First-principles data

rev-vdW-DF2 on r2SCAN+rVV10 geometries run on non-crystalline Si2N2O, reaction Si-N + HF → Si-F + H-N of one molecule with one Si-N bond, one typical bond, r = 1.75 Å, θ(Si–N–Si) = 109°/121° to it, nearest neighbors of attacked Si: 4 N, of leaving N: 3 Si (remark: not checked against measurements; a learned potential made the glass) finished: energy of the pre-reaction complex relative to the gas-phase molecule and the bare glass = -0.33 eV
PBE0-D3(BJ) on r2SCAN+rVV10 geometries run on amorphous SiBCN with 8 at.% H (Si28B24N54C8H10 model), reaction B-C + NH3 → B-NH2 + H-C of one molecule with one B-C bond, for one typical 1.55 Å bond joining the target B (neighbors: 2 N, 1 C) to the leaving C (neighbors: 2 B, 2 Si, angles to this bond 99°, 111° and 118°) (remark: not checked against measurements; the glass is a bond-switching model; other bonds change too; this glass's gap and easiest reactions may be those of defects) finished: energy of the pre-reaction complex relative to the gas-phase molecule and the bare glass = -1.36 eV
rev-vdW-DF2 on r2SCAN+rVV10 geometries run on hydrogenated amorphous silicon carbonitride (SiCN:H) with 39% H (modelled as Si36N22C28H54), reaction Si-H + H2S → Si-SH + H2 of one molecule with one Si-H bond, at one 1.49 Å bond picked as typical, with the attacked Si bonded to H at 1.49, N at 1.74, N at 1.75 and C at 1.88 Å, and the leaving H to 1 Si (remark: not checked against measurements; the glass is a bond-switching model) finished: energy of the pre-reaction complex relative to the gas-phase molecule and the bare glass = -0.20 eV
r2SCAN on r2SCAN+rVV10 geometries run on P-doped silica glass (PSG, atomic P/Si = 1/8, Si32P4O74 supercell), reaction P=O + HF → P(F)-OH of one molecule with one P=O bond, at one representative 1.45 Å bond, attacked P with P–O bond lengths of 1.45, 1.57, 1.57 and 1.58 Å, double-bonded O bound to 1 P (remark: not checked against measurements; the glass is a bond-switching model) finished: energy of the pre-reaction complex relative to the gas-phase molecule and the bare glass = -0.65 eV